First-principles data

diiodine trioxide (I₂O₃) (Cmcm, No. 63) was studied in r²SCAN+rVV10, where its ΔE_f equals 0.0 eV/atom. Ti2Ni9Ge (R-3m) was studied in r²SCAN, where its ΔE_f equals -0.3 eV/atom. Within r²SCAN, RhNiScGe₃ (I4/mmm, No. 139) is found to have a ΔE_f of -0.6 eV/atom. Cu5Si2S7 (C2) was studied in GGA-PBE, where its ΔE_f equals -0.4 eV/atom. TiTcCo2 (Fm-3m) was studied in GGA-PBE, where its ΔE_f equals -0.1 eV/atom. Nb₄Na₂O₁₁ (P1, No. 1) was studied in r²SCAN, where its ΔE_f equals -2.8 eV/atom. AuRbBr₃ (C2/m, No. 12) was studied in r²SCAN, where its ΔE_f equals -1.0 eV/atom. Mn₂Cu₂SiTe₅ (C2, No. 5) was studied in r²SCAN, where its ΔE_f equals -0.3 eV/atom. NbOF3 (P-421m) was studied in r²SCAN+rVV10, where its ΔE_f equals -3.2 eV/atom. Ni11Fe4S16 (P-3m1) was studied in r²SCAN, where its ΔE_f equals -0.5 eV/atom. Within GGA-PBE, Sr3Si2As4 (C2/c) is found to have a ΔE_f of -0.8 eV/atom. Within r²SCAN, Cu7O8 (Immm) is found to have a ΔE_f of -0.7 eV/atom.